First-principles data

| formula | symmetry | case | functional | result |
|---|---|---|---|---|
| BaGeO2S | P4/mmm | P = 10 GPa | DFT-PBE | unit-cell edge length a 4.038 Å; lattice constant c 4.558 Å; mass density 6.122 g/cc; average nearest-neighbor distance 2.238 Å; average of the 4 shortest interatomic distances from the Ge site 2.019 Å |
| Mo3ReS8 | P-6m2 | [1-100] axis strained uniaxially by -4.5% | PBE+D3(BJ) | unit-cell edge length a 3.047 Å; lattice constant c 24.23 Å; mass density 6.065 g/cc; average nearest-neighbor distance 2.370 Å; minimum distance from S to its nearest neighbors 2.365 Å; maximum first-shell S–neighbour separation r_max 2.412 Å |
| HfReS2Se2 | P-6m2 | -2.4% equibiaxial strain in (0001) | PBE+D3(BJ) | unit-cell edge length a 3.344 Å; lattice constant c 12.21 Å; mass density 8.243 g/cc; average nearest-neighbor distance 2.513 Å; minimum distance from Se to its nearest neighbors 2.620 Å; maximum first-shell Se–neighbour separation r_max 2.620 Å |
| Zn2SnGeO6 | R3 | - | DFT-PBEsol | unit-cell edge length a 5.154 Å; lattice constant c 13.57 Å; mass density 6.670 g/cc; average nearest-neighbor distance 1.945 Å; minimum distance from Sn to its nearest neighbors 2.034 Å; maximum first-shell Sn–neighbour separation r_max 2.116 Å |